r²SCAN gives the (001) surface plane of BiLaSe (P4/nmm) a surface energy of 0.57 J/m².